Computed values

Crystal & Case & Method & Remark & Nb magnetic moment (Hirshfeld) [μ_B] & Total spin moment M$_{tot}$ [μ_B] \\
\hline
one Nb atom on free-standing monolayer 1T-ZrS2 with two S vacancies, one in each face and as close as they can be & at the transition state for passing through & r2SCAN+rVV10 & the spin state depends on the k-mesh & 1.99 & 1 \\